Crystal, Method, Remark, Theoretical Tauc gap [eV], Refractive index at 633 nm
amorphous 71.8HfO2·14.1Nb2O5·10.3La2O3·3.8Y2O3, r²SCAN with HSE06's shift, a learned potential made the glass, 4.655, 2.081